β-YPS
functional: revPBE
average electron effective mass: 0.55 m₀

Cd1 Ge2 Mg1 P4 (#82)
functional: DFT (PBE)
remark: doubtful
average electron effective mass: 0.17 m₀

HfPt2S6 (C2/m), sheet, 2 layers
functional: PBE+D3(BJ)
average electron effective mass: 0.76 m₀

Al1 B2 In1 P4 (#38)
functional: PW91
average electron effective mass: 0.53 m₀

Ca1 Cd1 H4 O4 (#10)
functional: PBE+D3(BJ)
average electron effective mass: 0.40 m₀

Al3 B2 In1 N6 (#1)
functional: PBE+D3(BJ)
average electron effective mass: 0.44 m₀

Pd1 Pt3 Si4 Ti4 (#215)
functional: DFT (PBEsol)
average electron effective mass: 0.52 m₀

hafnium trisulphide (HfS$_{3}$) (#11), 2D form, 2L
functional: PBE+D3(BJ)
average electron effective mass: 0.43 m₀